{"formula": "MgLa2O4", "sg": "I4/mmm", "xc": "rSCAN", "remark": "doubtful: it includes the strain energy of another functional's geometry", "ΔE_f [eV/atom]": -3.52}
{"formula": "ordered CdS0.5Se0.5", "sg": "P3m1", "xc": "PET-MAD-S 1.6 (machine-learned potential)", "ΔE_f [eV/atom]": -0.79}